According to rev-vdW-DF2, the reaction Ir(EtCp)(cod)* → Ir(cyclo[CCH2CH2CHCHCH2CH2CH])(EtCp)* + H* on Ir(211) precovered with 1.1 (EtCp) per nm² (1.82 nm² cell, cod: 1,5-cyclooctadiene) (remark: this method missed its lab check on clean surfaces' barriers; the barrier may be far too high, as the path may not begin at the reactant's lowest pose; the layer rearranges into a higher form than its reference, and a lower one may exist; the search may have missed a lower arrangement of the layer; any barrier to entering the layer is left out) has an energy of the transition state relative to the gas-phase reactant of -2.87 eV.
At the optB88-vdW//rev-vdW-DF2 level, the dissociation of adsorbed CH₃CH₂I into adsorbed CH₃CHI and H on Mo(110) at an EtCp precoverage of 2.3 nm⁻² (in-plane cell area 1.75 nm²) (remark: the same calculation in rev-vdW-DF2 missed its lab check on clean surfaces' barriers; any barrier to entering the layer is left out; a reactant or product has no intact minimum; further bonds break past the saddle) shows an energy of the transition state relative to the gas-phase reactant of 0.33 eV.
At the RPBE//rev-vdW-DF2 level, the reaction Ru(EtCp)2* → Ru(EtCp)* + (EtCp)* on Ru(10-15) precovered with 5.9 NH per nm² (in-plane cell area 1.69 nm²) (remark: the barrier may be too high, as the path starts above the reactants' lowest state; the layer rearranges into a higher form than its reference, and a lower one may exist; the search may have missed a lower arrangement of the layer) shows an energy of the transition state relative to the gas-phase reactant of 2.18 eV and an energy of the transition state less that on the clean surface, both relative to the gas of 1.89 eV.